Simulation summary

When the gas-phase ion-pair formation e⁻ + Ti(NCO)(NMe2)3 → Ti(NCO)(NMe2)2⁻ + NMe2⁺ (rearranged) + e⁻ is calculated with ωB97M-V//ωB97X-D3(BJ) (remark: not checked against measurements), the thermochemical threshold energy at 0 K is 8.29 eV.
When the etch step (*O)3Si(OH) + HF(g) + HF(g) → (*O)2SiF(OH) + *OH + HF(g) (HF breaking the Si-O back bond, with a second HF as the proton's relay) on amorphous SiO2 with 4.1 OH per nm² (at a site where one Si atom starts bonded to O at 1.59, O at 1.61, O at 1.64, O at 1.65 Å, 1.45 nm² cell) is calculated with r2SCAN+rVV10 (remark: one patch of a glass that a learned potential made; one site of one small amorphous model; the surface is metastable, as it has a lower form), the zero-point correction to the co-adsorption energy of both molecules before reaction is 0.17 eV.